Calculated properties

When Sn₆H₁₆O₄P₂ (P-1, No. 2) is calculated with rVV10, the lowest optical phonon at the zone centre (negative if imaginary) is 25.81 cm⁻¹.
When TaAsTe (P4/nmm, No. 129) (on the lattice of TaAsSe) is calculated with WC, the density of states within about 0.2 eV of the Fermi level is 0.775 states/eV per atom.
When Hf₄NbS₈Te₂ (P3m1, No. 156) (+1% uniaxial strain along [11-20]) is calculated with r²SCAN+rVV10, the density of states within about 0.4 eV of the Fermi level is 0.286 states/eV per atom, the energy relative to the unstrained cell is 0.819 meV/atom and the uniaxial stress, positive in tension is 1.179 GPa.
We ran GW (G0W0@HSE06) on Na₂BaNb₂O₇ (I4/mmm, No. 139) and found that its calculated smallest direct gap is 3.754 eV.
When LiYPo₂ (R-3m, No. 166) is calculated with DFT-PBEsol (remark: without LO-TO splitting), the highest zone-center phonon frequency is 218 cm-1.
We ran OFR2 on CrIr₃ (Pm-3m, No. 221) (+1.5% uniaxial strain along [111], other dimensions held) and found that its net magnetic moment is 0.31 μB/atom.
When C₄H₅N₃O₅ (P-1, No. 2) (at 3 GPa) is calculated with rVV10 (remark: doubtful), the hole mass (harmonic mean over directions) is 2.958 m_e.
When K₂NaGeOF₅ (I4mm, No. 107) is calculated with GW (G0W0@r²SCAN), the calculated band gap is 7.29 eV.